1. Gd1 Rb1 S1 Se1 (P2/m, #10): LC-ωPBE net magnetization 1.75 μB/atom
2. Mn1 Ni2 Pt1 (I-4m2, #119): r²SCAN (remark: not the ground state) net magnetization 1.40 μB/atom
3. Co2 Mn2 Pb1 Sn1 Zr2 (Pmn2_1, #31), superlattice, 2/2 stacking: HSE (remark: doubtful: the cells may be in different spin or electronic states, so their differences needn't come from the stated change) net magnetization 1.13 μB/atom
4. Ca4 Co3 Ni1 (Pmm2, #25): GGA-PBEsol net magnetization 0.32 μB/atom
5. TmPtSb (F-43m): PBEsol+SOC net magnetization 0.47 μB/atom
6. Co2 Ni3 Pt1 (P3m1, #156): OFR2 net magnetization 0.97 μB/atom
7. Mn1 N1 Ni1 (P2/m, #10), superlattice, 1/1 stacking: MGGAC net magnetization 0.73 μB/atom
8. SmBiO2Br2 (P4mm), 1 + 1 superlattice: OFR2 net magnetization 0.83 μB/atom
9. Au1 Ca1 Co1 Ge1 Si1 (Imm2, #44), superlattice, 1/1 stacking: GGA-PBEsol net magnetization 0.22 μB/atom
10. Co2 Ga1 Ge1 (Fm-3m, #225): HSE03 net magnetization 0.46 μB/atom
11. Fe2 Pt2 Rh1 Ru1 (P4mm, #99), superlattice, 2/2 stacking: r²SCAN (remark: doubtful) net magnetization 1.13 μB/atom
12. Co4 Ge1 Mn2 Si1 (P4/mmm, #123), superlattice, 1/1 stacking: DFT-LDA net magnetization 1.25 μB/atom
13. Pd3 Sc2 Sm1 (P4/mmm, #123): PBEsol+SOC net magnetization 0.98 μB/atom
14. Au1 Cu1 Fe1 Pt1 (I-4m2, #119): PBEsol+SOC net magnetization 0.88 μB/atom
15. Al3 Co2 Fe2 Si1 (P4mm, #99), superlattice, 2/2 stacking: GGA-PBEsol net magnetization 0.06 μB/atom
16. Bi1 Sb1 Te2 U2 (P2_1/m, #11), superlattice, 2/2 stacking: PBEsol+SOC net magnetization 0.70 μB/atom